First-principles data

PBE+D2 predicts that ScIn2AlN4 (Cm) (remark: doubtful: it includes the strain energy of another functional's geometry) has an E_f of -0.7 eV/atom.